{"formula": "Cs₂NpPbS₄", "sg": "P2/m, No. 10", "xc": "r²SCAN+rVV10", "mean Bader basin volume (Cs) [Å³]": 36.8, "mean Bader basin volume (Pb) [Å³]": 25.2, "mean Bader basin volume (Np) [Å³]": 19.8, "mean Bader basin volume (S) [Å³]": 31.5}
{"formula": "Ru₂TaZn", "sg": "Fm3̄m, No. 225", "xc": "r2SCAN", "states at the Fermi level [per eV per atom]": 0.83}
{"formula": "Li₃O₁₂SnV₄", "sg": "P1, No. 1", "xc": "r²SCAN+U", "electrons per atom (filled shells, O 2p)": 4.9, "band centre from the valence band top (filled shells, O 2p) [eV]": -3.90}
{"formula": "MnO₆Sb₂Te", "sg": "C2/c, No. 15", "xc": "r²SCAN+U shifted to the HSE06 gap", "refractive index at long wavelengths": 2.18, "electronic permittivity": 4.74, "refractive index at 589 nm": 2.25, "birefringence at long wavelengths": 0.082, "birefringence at 589 nm": 0.090, "Abbe number": 21}
{"formula": "AgCrF₆Mg", "sg": "P3̄1c, No. 163", "xc": "r²SCAN+U", "electrons per atom (filled shells, Ag 4d)": 10, "band centre from the valence band top (filled shells, Ag 4d) [eV]": -0.62, "electrons per atom (filled shells, Cr 3d)": 3.9, "band centre from the valence band top (filled shells, Cr 3d) [eV]": -2.77, "electrons per atom (filled shells, F 2p)": 5.7, "band centre from the valence band top (filled shells, F 2p) [eV]": -4.49}
{"formula": "CrTiVW", "sg": "F4̄3m, No. 216", "xc": "r2SCAN", "states at the Fermi level per eV per atom of its element (Ti 3d)": 0.77, "states at the Fermi level per eV per atom of its element (V 3d)": 0.92, "states at the Fermi level per eV per atom of its element (W 5d)": 0.38, "states at the Fermi level per eV per atom of its element (Cr 3d)": 0.85}
{"formula": "α-Li₃O₁₂P₃V₂", "xc": "HSE06", "sizes of the largest moments within atomic spheres (V) [μB]": 1.52}
{"formula": "Al₅CaPtRh", "sg": "Imm2, No. 44", "xc": "r2SCAN", "colour CIELAB (L*)": 79, "colour CIELAB (a*)": 2, "colour CIELAB (b*)": 2, "colour CIELAB (C*)": 3}
{"formula": "Se₄SnTe", "sg": "P2/m, No. 10", "xc": "r²SCAN+rVV10", "mean Bader charge (Sn) [e]": 1.35, "mean Bader charge (Te) [e]": 0.90, "mean Bader charge (Se) [e]": -0.56}
{"formula": "Gd₃LuO₁₆V₄", "sg": "C222, No. 21", "xc": "r2SCAN", "volume [Å³ per atom]": 13.5}
{"formula": "LaSe₆Y₃", "sg": "P2₁/m, No. 11", "xc": "r²SCAN+rVV10", "nearest neighbours (Y–Se) [Å]": 2.77, "nearest neighbours (La–Se) [Å]": 3.05}
{"formula": "In₂SnTe₄Th", "sg": "P2/m, No. 10", "xc": "r2SCAN", "r2SCAN gap without the coupling [eV]": 0.47}
{"formula": "PdAuAl", "sg": "Cmcm", "xc": "r2SCAN", "resistivity times mean free path along worst axis [×10⁻¹⁶ Ω m²]": 12.5}
{"formula": "C₁₀H₁₁ClO₂", "sg": "P1̄, No. 2", "xc": "r²SCAN+rVV10 shifted to the HSE06 gap", "onset of direct absorption at 1 per μm [eV]": 4.06, "computed onset above band gap [eV]": 0.01, "onset of direct absorption at 10 per μm [eV]": 4.10, "direct absorption at 589 nm [per μm]": 0.00, "efficiency of an ideal solar cell 0.5 μm thick by direct absorption [%]": 0.0}
{"formula": "Ba₂InMg₁₆", "sg": "R3m, No. 160", "xc": "r2SCAN", "energy of formation [eV per atom]": -0.10}
{"formula": "LaO₂SbSe", "sg": "Cmcm, No. 63", "xc": "r2SCAN", "gap slope with pressure [meV/GPa]": 38.2, "computed gap slope with log volume [eV]": -3.12, "computed least direct gap slope with log volume [eV]": -4.26, "hydrostatic bulk modulus [GPa]": 81.7}
{"formula": "Ca₂Cl₈CoPb", "sg": "P2/m, No. 10", "xc": "r²SCAN+U+rVV10", "net moment [μB per atom]": 0.00}
{"formula": "CrF₅", "sg": "P2₁2₁2₁, No. 19", "xc": "r²SCAN+U+rVV10", "volume [Å³ per atom]": 13.5}
{"formula": "PdC10N2H10I2", "sg": "C2/m", "xc": "r²SCAN+rVV10 shifted to the HSE06 gap", "refractive index at long wavelengths": 1.97, "electronic permittivity": 3.88, "refractive index at 589 nm": 2.08, "birefringence at long wavelengths": 0.191, "birefringence at 589 nm": 0.314, "Abbe number": 9.8}
{"formula": "C₉H₁₁BrN₂O₄", "sg": "P2₁, No. 4", "xc": "r²SCAN+rVV10 shifted to the HSE06 gap", "refractive index at 589 nm (at 34° from c)": 1.60, "refractive index at 589 nm (along b)": 1.86, "refractive index at 589 nm (at 31° from a)": 1.87}
{"formula": "Co₅Nb", "sg": "F4̄3m, No. 216", "xc": "r2SCAN", "bulk modulus [GPa]": 205}
{"formula": "Li₃O₈PdSc₃", "sg": "R3̄m, No. 166", "xc": "r2SCAN", "hole mass (in the ab plane) [m_e]": 2.2, "hole mass (along c) [m_e]": 46}
{"formula": "BaAgSn2S6", "sg": "C2/c", "xc": "r²SCAN+rVV10", "volume [Å³ per atom]": 25.8}
{"formula": "Ca₃Pd₃Zn₂", "sg": "Cmcm, No. 63", "xc": "r2SCAN", "plasma frequency [eV]": 3.86, "rms Fermi velocity [×10⁵ m/s]": 5.79, "resistivity times mean free path [×10⁻¹⁶ Ω m²]": 20.9, "lowest plasma frequency [eV]": 2.93, "highest plasma frequency [eV]": 4.51, "resistivity times mean free path along best axis [×10⁻¹⁶ Ω m²]": 17.2}